DFT results

We ran HSE on a (1 1 0)-oriented surface of tetragonal Ta5Ru3 in P4/mmm (11.2 Å thick layer) and found that its average DOS within approximately ±0.2 eV of the Fermi level is 0.522 states/eV per atom.